Task: estimate the HSE06 on r²SCAN geometries result for the recoil ejection of Hf from the surface of initially bare monoclinic HfO2(-111), then modified (O replaced by 2 Br: 3.1 per nm²) (kick along the outward normal to the Hf atom, which has 5 Hf-O and 2 Hf-Br bonds to the surface and lies 2.43 Å below the highest atom, 1.31 nm² cell at 0 K) (remark: not checked against measurements).
Answer: frozen-atom removal energy (to take neutral Hf far away with every atom frozen) 23.46 eV

Task: estimate the HSE06 on r²SCAN geometries result for an O atom (bonded to 2 In and 2 Zn; 3.98 Å from the defect) at interstitial H (charge -1; as H on metal; nearest metals Zn at 1.8 Å, Ga at 1.8 Å, Zn at 2.2 Å, Zn at 2.5 Å and Zn at 2.7 Å) in amorphous In-Ga-Zn oxide (In:Ga:Zn = 1:1:4) (remark: such values missed their lab check; a learned potential made the glass; usually not the lowest form at this charge).
Answer: quadrupole coupling C_Q of ¹⁷O 2.51 MHz

Q: What does r²SCAN+rVV10 give for the etch step (*N)SiF3 + HF(g) + H2O(g) → *NH + H2O(g) + SiF4(g) (HF breaking the last Si-N back bond, with H2O as the proton's relay; once the site has reacted with 2 HF; the site also has a dative bond to *NH2) on (101̄0) face of beta-Si₃N₄ carrying 4.5 NH₂ and 4.5 NH groups per square nanometer (1.32 nm² cell)?
A: The length of the new N-H bond in the product is 1.02 Å.

Task: estimate the RPBE//rev-vdW-DF2 result for the reaction 5 Ti(C6H6)2(g) + 3 SiCl4(g) + 6 H2(g) → Ti5Si3(s) + 10 C6H6(g) + 12 HCl(g) (remark: this method missed its lab check, putting depositions too far uphill).
Answer: electronic reaction energy -0.03 eV, reaction free energy with each gas at 1 bar (200 °C) -5.61 eV, reaction free energy with each gas at 1 bar (300 °C) -6.80 eV and reaction free energy with each gas at 1 bar (400 °C) -7.97 eV

Q: What does HSE06 on r²SCAN geometries give for an O atom (bonded to 2 In and 2 Zn; 4.00 Å from the defect) at interstitial H (charge +1; as a hydroxyl; nearest metals In at 2.5 Å, In at 2.7 Å, In at 2.8 Å, Zn at 2.9 Å and Zn at 3.1 Å) in amorphous oxide with a metal composition of In:Ga:Zn = 2:1:3 (remark: such values missed their lab check; a learned potential made the glass)?
A: The quadrupole coupling C_Q of ¹⁷O is 3.73 MHz.

Q: What does DD-PBE0 on HSE06 geometries give for the zirconium–nitrogen complex (Zr_Al–N_O) in α-Al₂O₃ in R3̄c (charge -1, spin 1/2, about C1 symmetry, nucleus: Al with 6 O at 1.80 to 2.02 Å, 3.21 Å from the atom with the most spin) (remark: the isotropic part lacks core polarization)?
A: The isotropic ²⁷Al hyperfine coupling a is 8.79 MHz and the axial ²⁷Al hyperfine coupling b (A∥ = a + 2b) is -0.67 MHz.

Q: What does r2SCAN give for cubic BN (F-43m) with Ge at 3.12% of the B positions and a dopant density of 2.7 × 10²¹ /cm³ (periodic array of neutral dopants, at the undoped r2SCAN lattice, no spin-orbit coupling) (remark: not checked against measurements)?
A: The number of free electrons per dopant is 1.

Task: estimate the harmonic transition-state theory on rev-vdW-DF2 result for the reaction RhCl3* → RhCl2* + Cl* on Si-terminated MnP-type RhSi(011) (axes b < a < c) precovered with 7.6 Cl per nm² (1.58 nm² cell) (remark: this method missed its lab check on clean surfaces' barriers; the layer rearranges into a higher form than its reference, and a lower one may exist; an adsorbed state may be short-lived; may be too fast, as any rise to the separated fragments isn't counted).
Answer: log10 of the forward rate constant in s⁻¹ (200 °C) 10.6, log10 of the forward rate constant in s⁻¹ (300 °C) 11.0 and log10 of the forward rate constant in s⁻¹ (400 °C) 11.3

Task: estimate the HSE06 ΔSCF on r²SCAN+rVV10 geometries result for an O atom (bonded to C, and to Ti of the surface) of intact adsorbed EtCOOH on bare anatase TiO2(101) (coverage 0.86 per nm²).
Answer: core-level O 1s binding energy (from the vacuum level of the adsorbate-free surface, calibrated to one measured line) 537.90 eV and core-level O 1s binding-energy shift (relative to the substrate's own line) 2.26 eV

Q: What does LAK on r²SCAN geometries give for rutile GeO₂ (P42/mnm) with a 6.25% W fraction on the Ge sublattice (2.2×10²¹ cm⁻³) (periodic array of neutral dopants, at the undoped r2SCAN lattice, site symmetry mmm, no spin-orbit coupling) (remark: not checked against measurements; another form is close in energy, and other methods may prefer it)?
A: The mean energy of the minority-spin W d level in the conduction band (above the valence band edge) is 4.94 eV, the bottom of the minority-spin W d level in the conduction band (above the valence band edge) is 4.45 eV, the top of the minority-spin W d level in the conduction band (above the valence band edge) is 5.61 eV, the filling of the minority-spin W d level in the conduction band is 0.0 % and the share on W of the minority-spin W d level in the conduction band is 64 %.

Task: estimate the RPBE-D3//r²SCAN+rVV10 result for trisilylamine adsorbed on hydroxylated bixbyite In2O3(111), with 3.4 bridging OH per nm² (coverage 0.56 per nm², reacted: split into Si3NH8 (on O) and H (on O), 1 Si-H bond opened) (remark: not checked against measurements; electrons probably enter the slab's conduction band, so it's sensitive to the cell and method; other products may be lower).
Answer: reactive adsorption energy from the gas (negative if exothermic) -2.15 eV

Task: estimate the RPBE on rescaled rev-vdW-DF2 geometries result for near-surface C out-diffusion in Ti(0001) (1.9 C atoms/nm², from its most stable site 2.15 to 4.3 Å deep to that up to 2.15 Å deep) (remark: the same calculation in rev-vdW-DF2 missed its lab check; magnetic, but relaxed without spin; a whole plane shifted sideways, so it may depend on the slab's size).
Answer: overall barrier (without zero-point energy) 1.83 eV

Task: estimate the r2SCAN result for a chlorine interstitial defect (Clᵢ) in Si₂W in I4/mmm (most stable site, Cl next to 2 W and 6 Si).
Answer: vibrational energy ħω of Cl in the fixed host (lowest of three modes) 31 meV, vibrational energy ħω of Cl in the fixed host (middle of three modes) 49 meV and vibrational energy ħω of Cl in the fixed host (highest of three modes) 66 meV

Task: estimate the optB88-vdW//rev-vdW-DF2 result for CHC on O-precovered Rh(211) (19.7 O/nm²) (1.07 nm² cell) (remark: the same calculation in rev-vdW-DF2 missed its lab check on clean surfaces; the surface itself rearranges; the layer rearranges into a higher form than its reference, and a lower one may exist; an adsorbed state may be short-lived; may include a further rebuilding of the surface).
Answer: formation energy (against CH4(g) and H2(g)) 3.55 eV and change in adsorption energy from the clean surface (positive if weaker) 1.94 eV

Q: What does PBEsol ΔSCF on r²SCAN+rVV10 geometries give for a surface Ti atom (bonded to 5 N, and to Cl of the adsorbate; 0.1 Å below the adsorbate-free surface's top heavy atom; one of 2 alike) beside intact adsorbed AlMeCl2 on bare (100) face of TiN (coverage 0.86 per nm²) (remark: its lab check passed, but had no case like this; its calibration, in a metal, may not carry over)?
A: The core-level Ti 2p3/2 binding energy (from the Fermi level, calibrated to one measured line) is 454.81 eV.

Q: What does HSE06 on r²SCAN geometries give for an O atom (bonded to 1 In, 1 Ga and 1 Zn; 3.72 Å from the defect) at an O vacancy (charge 0; the missing O was bonded to 3 In and 1 Zn; nearest metals In at 1.8 Å, Zn at 2.1 Å, In at 2.3 Å, In at 2.3 Å and Ga at 3.3 Å) in amorphous oxide with a metal composition of In:Ga:Zn = 2:1:1 (remark: such values missed their lab check; a learned potential made the glass)?
A: The quadrupole coupling C_Q of ¹⁷O is 5.08 MHz.

Q: What does ωB97X-D3(BJ) give for gaseous Al(OH)(Me-amd)2 (name: bis(N,N'-dimethylacetamidinato)(hydroxo)aluminium)?
A: The Al-O distance is 1.738 Å, the shortest Al-N distance (center to ligand) is 1.926 Å, the longest Al-N distance (center to ligand) is 2.035 Å, the smallest N-Al-N angle is 67 degrees, the largest N-Al-N angle is 157 degrees and the smallest N-Al-O angle is 100 degrees.

Q: What does HISS give for interstitial F next to interstitial O in diamond cubic Si in Fd-3m (net spin 0 μB at charge +1 and 1 μB at charge 0) (remark: one charge is never the lowest (negative U); such values missed their lab check)?
A: The vertical photoionization energy (electron release from charge 0) is 0.71 eV and the vertical emission energy if radiative (hole capture at charge 0) is 0.71 eV.

Task: estimate the ωB97M-V without VV10//ωB97X-D3(BJ) result for gaseous AsCl2(OiPr) (name: dichloro(isopropoxy)arsine) (remark: not checked against measurements).
Answer: mean static electronic polarizability 15.0 Å³

Q: What does r²SCAN+rVV10 give for the reaction Si-O + H2 → Si-H + H-O of one molecule with one Si-O bond in BSG dielectric containing four boron atoms per 15 silicon atoms (represented by Si₃₀B₈O₇₂) (at one 1.63 Å bond picked as typical, with the attacked Si bonded to 4 O, and the leaving O to 2 Si at an angle of 126° to the bond) (remark: this method missed its lab check on reaction energies; the glass is a bond-switching model)?
A: The reaction energy (from the free gas and the empty glass, negative if favourable) is 1.50 eV.

Q: What does transition-state theory with Eckart tunneling on PBE0-D3(BJ)//ωB97X-D3(BJ) give for the gas-phase protolysis Ru(CH2CHCH2)2(cod) + HCl → Ru(CH2CHCH2)(cod)Cl + CH3CHCH2 (cod: 1,5-cyclooctadiene) (remark: the same calculation in ωB97M-V missed its lab check on rates)?
A: The log10 of the rate constant in cm³ molecule⁻¹ s⁻¹ (100 °C, high-pressure limit) is -22.8, the log10 of the rate constant in cm³ molecule⁻¹ s⁻¹ (200 °C, high-pressure limit) is -20.6, the log10 of the rate constant in cm³ molecule⁻¹ s⁻¹ (300 °C, high-pressure limit) is -19.2 and the log10 of the rate constant in cm³ molecule⁻¹ s⁻¹ (400 °C, high-pressure limit) is -18.2.

Task: estimate the RPBE ΔSCF on r²SCAN+rVV10 geometries result for a surface Ti atom (bonded to 8 Si, and to N of the adsorbate; 0.1 Å above the adsorbate-free surface's top heavy atom) beside reacted HfCp(NMe2)3 (split into C6H18HfN3 (on Si and Ti) and C5H5 (on Ti)) on clean C54 TiSi₂(001) surface (coverage 0.64 per nm²) (remark: its lab check passed, but had no case like this; the thin slab distorts; the surface is metastable, as it has a lower form; other products may be lower).
Answer: core-level Ti 2p3/2 binding-energy shift (relative to the substrate's own line) 0.55 eV

Task: estimate the r2SCAN result for an H-occupied O vacancy in amorphous Ga-Sn oxide with Ga:Sn = 1:1 (remark: a learned potential made the glass; not checked against measurements; leaves out levels buried in the valence band; some of its traps are shallow in r2SCAN, and may ionise in a larger cell).
Answer: standard deviation over sites of the filled Kohn-Sham defect level (charge -1) 0.30 eV

Q: What does TASK give for C substituting for O near the a-HfO₂/a-InGaZnO₄ interface (3.1 Å into the amorphous InGaZnO4 from interface 1) (remark: one site in one model; one charge is only metastable; the glass itself may hold the carrier; includes a wider rearrangement of the stack; an unsure charge correction; its depth differs with its charge; the same calculation in HSE06 missed its lab check)?
A: The transition level above valence band of amorphous InGaZnO4 (+6/+4) is 2.68 eV.

Q: What does r²SCAN on r²SCAN+rVV10 geometries give for a surface Ir atom (bonded to 9 Ir, and to Cl of the adsorbate; 1.2 Å below the adsorbate-free surface's top heavy atom; one of 2 alike) beside intact adsorbed MoCl5 on p(2×2)-O/Ir(111) (0.25 ML, fcc hollow) (coverage 0.98 per nm²) (remark: may be in another magnetic state; at best metastable, as a reacted form is lower; a bond of the surface opens)?
A: The Bader charge of Ir (ground state) is 0.10 e, the Bader charge of Ir (with the core hole, counting its charge) is -0.06 e and the range of the initial-state Ir 4f7/2 shifts over the like atoms (highest less lowest) is 0.22 eV.

Q: What does HSE06 give for a Ga vacancy with added 3 H near the interface of Al2SiO5 on GaN(0001) (3.5 Å into the GaN from interface 1, the Ga face, (0001), of GaN against Al2SiO5) (remark: one site in one model; its depth differs with its charge)?
A: The net spin moment (charge state +2) is 0.00 μB.

Task: estimate the PBEsol result for Co in P6₃/mmc (in shear on (0001) along [2-1-10], other stresses relaxed) (remark: past the first instability in PBEsol).
Answer: stiffness of the softest long-wavelength acoustic wave (at 12.2% shear strain) -87.0 GPa and stiffness of the softest long-wavelength acoustic wave (at 14% shear strain) -275.0 GPa

Q: What does r²SCAN + T-matrix and Boltzmann transport give for substitutional arsenic on the magnesium site (As_Mg) in B1 MgO (neutral, 1 unpaired electron, 1e20 defects/cm³) (remark: this method missed its lab check; leaves out scattering by the defect's spin or reorientation)?
A: The mean phonon-defect scattering rate from the mass change alone (2 THz) is 0.50 ns⁻¹, the mean phonon-defect scattering rate from the mass change alone (3 THz) is 4.0 ns⁻¹, the mean phonon-defect scattering rate from the mass change alone (4 THz) is 28 ns⁻¹, the mean phonon-defect scattering rate from the mass change alone (6 THz) is 160 ns⁻¹, the mean phonon-defect scattering rate from the mass change alone (8 THz) is 35 ns⁻¹ and the mean phonon-defect scattering rate from the mass change alone (12 THz) is 19 ns⁻¹.

Q: What does harmonic transition-state theory on rev-vdW-DF2 give for the reaction MoCp(CO)2(NO)* + O* → MoCp(CO)(NO)* + CO2* on Mo(321) precovered with 10.8 O per nm² (1.67 nm² cell) (remark: this method missed its lab check on clean surfaces' barriers; the barrier may be too high, as the path starts above the reactants' lowest state; the layer rearranges into a higher form than its reference, and a lower one may exist; may be too fast, as any rise to the separated fragments isn't counted)?
A: The log10 of the forward rate constant in s⁻¹ (200 °C, per site at unit coverages) is -18.2, the log10 of the forward rate constant in s⁻¹ (300 °C, per site at unit coverages) is -12.7 and the log10 of the forward rate constant in s⁻¹ (400 °C, per site at unit coverages) is -8.9.

Task: estimate the r2SCAN result for a missing Si atom near the SiO₂/4H-SiC(112̄0) interface (5.3 Å into the 4H-SiC from interface 1, at a site bonded to 4 C, Fermi level at the VBM of 4H-SiC, against Si) (remark: one site in one model; not checked against measurements).
Answer: formation energy (charge -1) 8.49 eV, formation energy (charge -2) 10.49 eV, formation energy (charge -3) 12.89 eV and formation energy (charge -4) 15.80 eV

Q: What does r²SCAN ΔSCF on r²SCAN+rVV10 geometries give for a Ti atom (in C4H12N2Ti; bonded to 2 N, and to 2 O of the surface) of the adsorbed product of the step O-H* + O-Ti(NMe2)3* → (O)2Ti(NMe2)2* + HNMe2 (earlier: Ti(NMe2)4 binds at O-H and loses NMe2 as HNMe2) on La₂O₃(0001) (hexagonal, hydroxylated, 10.0 OH/nm²) (coverage 0.83 per nm²) (remark: its lab check passed, but had no case like this; one of several forms of this termination; the surface is metastable, as it has a lower form; its calibration, in a metal, may not carry over; the product may have lower forms; a little less sure, as it converged slowly; less sure for a transition metal in a compound)?
A: The core-level Ti 2p3/2 binding energy (from the vacuum level of the adsorbate-free surface, calibrated to one measured line) is 459.60 eV.

Q: What does LAK on r²SCAN geometries give for an In atom (bonded to 5 O; 3.48 Å from the defect) at interstitial H (charge +1; as a hydroxyl; nearest metals In at 2.6 Å, In at 2.6 Å, Zn at 2.7 Å, In at 2.8 Å and In at 3.3 Å) in amorphous In-Ga-Zn oxide (In:Ga:Zn = 10:1:1) (remark: such values missed their lab check, which had only other elements; a learned potential made the glass)?
A: The quadrupole coupling C_Q of ¹¹⁵In is 276 MHz.